First-principles data

r²SCAN+rVV10 run on coherently strained Nb on Pt(100) (remark: this method missed its lab check on wetting; the program warned about an electronic state) finished: ΔE per atom for adding monolayer 2 from unstrained bulk metal = -0.33 eV, ΔE per atom for adding monolayer 3 from unstrained bulk metal = 0.28 eV, subsurface burial energy of the first monolayer, per atom (negative if burial is favored) = -1.65 eV
rev-vdW-DF2 run on coherently strained Fe on Ru(0001) (remark: the same calculation in r2SCAN+rVV10 missed its lab check on wetting; a layer relaxed to another structure in this method) finished: ΔE per atom for adding monolayer 2 from unstrained bulk metal = 0.05 eV, ΔE per atom for adding monolayer 3 from unstrained bulk metal = 0.24 eV
RPBE run on pseudomorphic Fe on Ir(111) (remark: the same calculation in r2SCAN+rVV10 missed its lab check on wetting; a layer relaxed to another structure in this method) finished: ΔE per atom for adding monolayer 2 from unstrained bulk metal = 0.04 eV, ΔE per atom for adding monolayer 3 from unstrained bulk metal = 0.16 eV
rev-vdW-DF2 run on coherently strained Cu on Ag(110) (remark: the same calculation in r2SCAN+rVV10 missed its lab check on wetting; two layers have merged into one denser, buckled layer) finished: ΔE per atom for adding monolayer 2 from unstrained bulk metal = 0.29 eV, ΔE per atom for adding monolayer 3 from unstrained bulk metal = -0.03 eV
GGA-PBEsol run on coherently strained Pt on Au(110) (remark: the same calculation in r2SCAN+rVV10 missed its lab check on wetting; two layers have merged into one denser, buckled layer) finished: ΔE per atom for adding monolayer 2 from unstrained bulk metal = 0.00 eV, ΔE per atom for adding monolayer 3 from unstrained bulk metal = 0.16 eV
rev-vdW-DF2 run on coherently strained V on Al(100) (remark: the same calculation in r2SCAN+rVV10 missed its lab check on wetting; a layer relaxed to another structure in this method) finished: ΔE per atom for adding monolayer 2 from unstrained bulk metal = -0.16 eV, ΔE per atom for adding monolayer 3 from unstrained bulk metal = -0.01 eV
GGA-PBEsol run on coherently strained Ti on Pd(110) (remark: the same calculation in r2SCAN+rVV10 missed its lab check on wetting; a stack has a lower form in a 2×2 cell) finished: ΔE per atom for adding monolayer 2 from unstrained bulk metal = 0.33 eV, ΔE per atom for adding monolayer 3 from unstrained bulk metal = -0.20 eV
r²SCAN+rVV10 run on coherently strained Ru on Co(0001) (remark: this method missed its lab check on wetting; the program warned about an electronic state) finished: ΔE per atom for adding monolayer 2 from unstrained bulk metal = 0.66 eV, ΔE per atom for adding monolayer 3 from unstrained bulk metal = 0.68 eV